DFT results

compound & symmetry & method & result \\
\hline
Co$_{3}$F$_{10}$ & P$\bar{1}$ & r²SCAN+U & atomic volume 13 Å³ per atom \\
MnCsO$_{2}$ & I$\bar{4}$2d & HSE & bandgap calculated with the HSE06 hybrid functional 0.00 eV \\
Ru$_{3}$Nb$_{4}$ & R$\bar{3}$ & GGA-PBE & atomic volume 16 Å³ per atom \\
Mn$_{2}$NdSiC & Cmcm & GGA-PBE & atomic volume 15 Å³ per atom \\
HgKAs & P6$_{3}$/mmc & r²SCAN+rVV10 & heat of formation -0.5 eV/atom \\
cubic BiLi$_{3}$ & Fm$\bar{3}$m & HSE & atomic volume 18 Å³ per atom \\
MnZnGe & P-62m & r²SCAN & crystal density 6.64 g/cm³; E$_{hull}$ (compound itself excluded from the hull) 119 meV/atom; E$_{coh}$ per atom 2.85 eV/atom; DOS at E$_{F}$ 0.28 per eV per atom \\
ScHS$_{2}$ & Cmc2$_{1}$ & r²SCAN+rVV10 & crystal density 2.32 g/cm³; E$_{hull}$ (compound itself excluded from the hull) 30 meV/atom; E$_{coh}$ per atom 4.59 eV/atom \\
GaCsTe$_{2}$ & Immm & r²SCAN & heat of formation -0.9 eV/atom \\
Co$_{2}$RbO$_{4}$ & I$\bar{4}$ & HSE & atomic volume 18 Å³ per atom \\
CuNiSc$_{3}$Si & Cmcm & r²SCAN & heat of formation -0.5 eV/atom \\
Ta3As2Te2 & R-3m & r²SCAN & heat of formation -0.5 eV/atom \\